AgAl3Sb2Te2 [P-4m2], temperature: 300 by r2SCAN+rVV10 -> κL along the highest-κ direction at 300 K (r2SCAN, BTE) 4.72 W/mK, isotropic average of the lattice thermal conductivity tensor at 300 K without isotopic disorder (phonon Boltzmann equation, r2SCAN meta-GGA) 3.64 W/mK, four-phonon contribution to the total scattering rate of heat-carrying phonons at 300 K (BTE, r2SCAN) 25.7 %, mean free path above which phonons carry half of the heat at 300 K (Boltzmann transport, r²SCAN) 23.2 nm, lattice thermal conductivity κa at 300 K from r2SCAN BTE calculations 4.72 W/mK, phonon thermal conductivity along b at 300 K from r²SCAN Boltzmann transport calculations 4.72 W/mK
LaO6SbSi [P-6c2], temperature: 300 by r2SCAN -> κL along the highest-κ direction at 300 K (r2SCAN, BTE) 12.83 W/mK, isotropic average of the lattice thermal conductivity tensor at 300 K without isotopic disorder (phonon Boltzmann equation, r2SCAN meta-GGA) 12.65 W/mK, four-phonon contribution to the total scattering rate of heat-carrying phonons at 300 K (BTE, r2SCAN) 3.0 %, mean free path above which phonons carry half of the heat at 300 K (Boltzmann transport, r²SCAN) 50.8 nm, lattice thermal conductivity κa at 300 K from r2SCAN BTE calculations 12.83 W/mK, phonon thermal conductivity along b at 300 K from r²SCAN Boltzmann transport calculations 12.83 W/mK